Simulation summary

Formula, Symmetry, Method, Result
Mg2Mo3O8, P63mc, r²SCAN and r²SCAN+U, refractive index for light polarized perpendicular to the c axis 2.545; refractive index for light polarized along the c axis 1.917
NiPo (nickel polonide), "P6_3/mmc, No. 194", PBEsol+SOC, SC gap 0.052 meV; London magnetic penetration depth 49 nm; coherence length in the superconducting state 1400 nm; phonon-enhanced Sommerfeld coefficient 4.9 mJ/(K² mol of formula units); spin-summed density of states at the Fermi energy 0.73 per eV per atom; ħΩ_p 4.8 eV